Computed values

[Cu(NO3)2(H2O)4] species in an aqueous medium, octahedral, doublet, ligand bound by 2 O; ligand, in any protonation state: nitrate / ωB97M-V/SMD//B3LYP-D4 with no outer waters / Wiberg index of the copper–oxygen bond to the ligand: 0.18 / Cu–O_w Wiberg bond index (min): 0.07 / largest Cu–O(water) Wiberg bond index: 0.19
amorphous mixed oxide of indium, gallium and zinc in the atomic proportions 1:1:2, O atom (neighbours Zn at 1.92 Å (which has 4 O), Zn at 1.97 Å (6 O), In at 2.12 Å (5 O), Ga at 2.17 Å (6 O); 2.95 Å from the defect) at an O vacancy (charge 0; the missing O was bonded to 1 In, 1 Ga and 2 Zn; nearest metals Zn at 1.8 Å, Ga at 2.1 Å, In at 2.5 Å, Zn at 2.6 Å and Zn at 2.9 Å) / r2SCAN (remark: not checked against measurements; a learned potential made the glass; with the core hole its sign may differ) / ΔE_B(O 1s, initial state) with respect to the pristine-film O average: -0.26 eV / initial-state O 1s core-level binding energy shift relative to the same atom in the defect-free structure: 0.46 eV
indium gallium zinc oxide (InGaZnO4) (P2/m), complex of a Zn antisite on the Ga site and the O vacancy (Zn_Ga–V_O), +1 charge state, Ga and Zn arranged in ordered rows, O site with distances O–Ga 1.88–2.15 Å (×2) and O–Zn 1.97 Å (×2) / r2SCAN (remark: such values missed their lab check) / O 1s binding energy shift relative to defect-free bulk in the initial-state approximation (single atom 4.5 Å from the defect centre): 0.63 eV
WO2Br⁺ formation from gas-phase WO2Br2 (e⁻ + WO2Br2 → WO2Br⁺ + Br + 2e⁻) / r2SCAN-D4//ωB97X-D3(BJ) (remark: not checked against measurements) / thermodynamic energy threshold E_thr at 0 K: 13.38 eV
low-density non-crystalline SiO2, one Cl2 molecule, min.-energy site, 1 cell, d(center–nearest atom) = 3.13 Å in pristine glass, min. contact d(Cl···O) = 3.14 Å / r2SCAN on r2SCAN+rVV10 geometries (remark: not checked against measurements; the glass is a bond-switching model) / solution energy E_sol (gas-phase reference, negative = bound): -0.20 eV
product complex of the gas-phase reaction Hf(CH3)2Cp2 + Si(OH)(OSiH3)3 → Hf(CH3)Cp2(OH) + Si(CH3)(OSiH3)3, singlet; second reactant: a molecular model of a lone silanol; surface modeled: silica / ωB97M-V//ωB97X-D3(BJ) (remark: not checked against measurements) / enthalpy at 298 K with respect to the infinitely separated reactants: -87.7 kJ/mol
amorphous Al2O3 with 7.2 OH per 100 Å² of surface, reaction O-H* + Hf(NMe2)4 → O-Hf(NMe2)3* + HNMe2 (Hf(NMe2)4 = tetrakis(dimethylamido)hafnium) at a full inhibitor layer of ethanol (bound by EtOH + OH* → C2H5O* + H2O; 5.4 per nm²), less one molecule per cell,, 1.11 nm² supercell / HSE06-D3(BJ)//r2SCAN+rVV10 (remark: not checked against measurements; from a constrained structure, not a true saddle; one patch of a glass that a learned potential made; the slab has a lower form) / E_TS relative to the separated reactants: 0.67 eV / transition-state energy relative to the adsorbed state: 1.61 eV
SiMeCl3 adsorbed on fluorinated monoclinic HfO2(-111), with 18.3 F per nm², coverage 0.76 per nm², intact / r2SCAN+rVV10 (remark: the surface is metastable, as it has a lower form) / shortest nonbonded Cl···Hf distance between adsorbate Cl and surface Hf: 3.66 angstrom / largest Si-Cl bond length change upon adsorption: 0.026 angstrom / largest Si-C bond length change upon adsorption: -0.005 angstrom / largest C-H bond length change upon adsorption: 0.001 angstrom
CH2CCC on the Ni/Si-terminated NiSi(111) surface at an initial Si adatom coverage of 13.0 nm⁻², surface cell area 1.16 nm² / rev-vdW-DF2 (remark: the surface itself rearranges) / d(C_ads–Si_surf), shortest: 1.82 angstrom / longest C-C bond length in the adsorbate: 1.48 angstrom / C–H bond distance in the adsorbate: 1.10 angstrom
Pt2Si (I4/mmm), Si on Pt's site / RPBE + dilute-defect thermodynamics (remark: not checked against measurements) / low-temperature effective formation energy at exact stoichiometry: 2.61 eV
ferroelectric o-phase (Pca21) HfO2 (001) layer between two grounded N-terminated NbN (111) contacts, 8-cation-layer film, NaCl-type NbN coherently strained to it, single domain, atomically abrupt interfaces, cubic fluorite as the polarization reference / RPBE on r2SCAN+rVV10 geometries (remark: the same calculation in HSE06 missed its lab check; an electrode reconstructed) / Φ_n (P pointing away from the interface): 2.88 eV / Φ_n (P pointing toward the interface): 3.83 eV / Schottky barrier for holes Φ_Bp (P away from the contact): 1.79 eV / φ_Bp at the interface where P points from the film into the electrode: 0.84 eV
amorphous In-Ga-Zn oxide (In:Ga:Zn = 1:2:1), O atom (bonded to 2 In, 1 Ga and 1 Zn; 2.85 Å from the defect) at interstitial H (charge -1; as H on metal; nearest metals Zn at 1.6 Å, In at 2.2 Å, Ga at 2.2 Å, Ga at 3.3 Å and Zn at 3.6 Å) / LAK on r2SCAN geometries (remark: such values missed their lab check; a learned potential made the glass; usually not the lowest form at this charge; includes a lasting rearrangement of the glass; the sign means little, as η is near 1) / electric quadrupole coupling constant C_Q of the O-17 nucleus: 2.42 MHz
c-In2O3, interstitial As (As_i), q = +3, defect density 1×10²⁰ cm⁻³, without phonon-carrier scattering / HSE06 (partly with r2SCAN force constants) + T-matrix and Boltzmann transport (remark: the same calculation in r2SCAN missed its lab check on dopants that give free carriers; the defect's scattering is probably a little low; rough, as an atom is too loosely held to be harmonic) / mean phonon scattering rate at 0.5 THz due solely to defect-induced IFC changes: 820 ns⁻¹ / mean phonon scattering rate at 1 THz due solely to defect-induced IFC changes: 54 ns⁻¹ / mean phonon scattering rate at 1.5 THz due solely to defect-induced IFC changes: 72 ns⁻¹ / mean phonon scattering rate at 2 THz due solely to defect-induced IFC changes: 150 ns⁻¹ / mean phonon scattering rate at 3 THz due solely to defect-induced IFC changes: 150 ns⁻¹ / mean phonon scattering rate at 4 THz due solely to defect-induced IFC changes: 140 ns⁻¹
electron-impact dissociative attachment of C2F5CN gas forming CF2CF2CN and F⁻, parent molecule: pentafluoropropionitrile / CCSD(T)//ωB97X-D3(BJ) (remark: not checked against measurements) / thermodynamic energy threshold E_thr at 0 K: 2.00 eV
iridium oxide (IrO2) (P4_2/mnm) / r2SCAN+rVV10//rev-vdW-DF2 (remark: not checked against measurements) / harmonic formation free energy at 200 °C relative to solid Ir and gaseous O2 at 1 bar: -0.659 eV per atom / harmonic formation free energy at 300 °C relative to solid Ir and gaseous O2 at 1 bar: -0.593 eV per atom / harmonic formation free energy at 400 °C relative to solid Ir and gaseous O2 at 1 bar: -0.528 eV per atom
bare (110) face of molybdenum, Mo(CO)6 adsorbed on a full inhibitor layer of CF3COOH (bound by CF3COOH → C2OF3* + O* + ½ H2; 3.9 per nm²), 1.54 nm² supercell / transition-state theory on optB88-vdW//r2SCAN+rVV10 (remark: not checked against measurements; with estimated vibrations) / activation energy for molecular desorption from the Arrhenius equation at 250 °C: 0.64 eV / log10 of the first-order rate constant for molecular desorption in s⁻¹ at 150 °C: 8.8 / log10 of the first-order rate constant for molecular desorption in s⁻¹ at 250 °C: 10.2 / log10 of the first-order rate constant for molecular desorption in s⁻¹ at 350 °C: 11.2